Formula	Symmetry	Method	mn* parallel to the (001) plane [mₑ]	Electron effective mass me* along the c direction [mₑ]
CsSrHoCl6	P312, #149	r2SCAN+rVV10	3.5	5.3